DFT results

amorphous ternary oxide containing gallium and zinc in a mole ratio of 1 to 5, Zn atom (bonded to 4 O; 3.92 Å from the defect) at an O vacancy (charge 0; the missing O was bonded to 1 Ga and 3 Zn; nearest metals Zn at 1.4 Å, Zn at 1.8 Å, Zn at 1.9 Å, Ga at 3.0 Å and Zn at 3.4 Å) by LAK on r2SCAN geometries (remark: such values missed their lab check; a learned potential made the glass; includes a lasting rearrangement of the glass) → quadrupole coupling C_Q of ⁶⁷Zn 19.4 MHz
amorphous ternary oxide containing gallium and zinc in a mole ratio of 1 to 2, Zn atom (bonded to 3 O; to 4 O without the defect; 2.35 Å from the defect) at an O vacancy holding one H (charge +1; as H on metal; the missing O was bonded to 1 Ga and 3 Zn; nearest metals Ga at 1.8 Å, Zn at 2.0 Å, Zn at 2.3 Å, Zn at 3.1 Å and Ga at 3.4 Å) by DFT (r2SCAN) (remark: such values missed their lab check; a learned potential made the glass; includes a lasting rearrangement of the glass) → quadrupole coupling C_Q of ⁶⁷Zn 48.9 MHz, field-gradient asymmetry η 0.38
amorphous In-Zn oxide (In:Zn = 1:2), Zn atom (bonded to 4 O; 3.93 Å from the defect) at interstitial H (charge -1; as a hydroxyl; nearest metals Zn at 2.2 Å, Zn at 2.2 Å, Zn at 2.6 Å, In at 2.7 Å and In at 2.9 Å) by DFT (r2SCAN) (remark: such values missed their lab check; a learned potential made the glass; it may ionize in a larger cell; metals trap two of the electrons, and in HSE06 such forms are almost never as stable as charge +1) → quadrupole coupling C_Q of ⁶⁷Zn 17.4 MHz, field-gradient asymmetry η 0.44